DFT results

YCu2Si2 [I4/mmm, #139], (100) face, 5.9-Å-thick slab / r²SCAN / work function 4.2 eV
YTaN2 [R-3m], (10-10) surface, 4.6 Å film / BLYP / work function 2.8 eV
YPdNiIn, (110) thin film, ~9 Å thick / GGA-PBEsol / work function 3.5 eV
YFeAl4 [Pmma, #51], (001) face, 20.0-Å-thick slab / r²SCAN / work function 3.6 eV
Ti2IrSi2 [C2/m], (010) surface, 5.8 Å film / r²SCAN / work function 4.5 eV
AlBiO4 [Cmmm, #65], (100) face, 9.7-Å-thick slab / r²SCAN+D3(BJ)-ATM / work function 7.1 eV
HfZr2N [R-3m, #166], (11-20) face, 6.4-Å-thick slab / GGA-PBEsol / work function 3.2 eV
Y3Ag2In [P4/mmm, #123], (110) face, 5.1-Å-thick slab / HSE03 / work function 3.4 eV
Hf4TiC5 [I4/m], (100) surface, 7.2 Å film / HSE / work function 3.7 eV
Au3Ag [P-6m2, #187], (11-20) face, 5.7-Å-thick slab / DFT-LDA / work function 5.1 eV
NiSi, (001) thin film, ~8 Å thick / MGGAC / work function 4.5 eV
Sc5SiS5 [C2/m], (100) surface, 11.0 Å film / BEEF-vdW / work function 4.0 eV